DFT results

tetragonal Be₇Cd₈SnSi₁₆As₃₂ (I4̄) by HSE06 hybrid DFT -> theoretical band gap 0.18 eV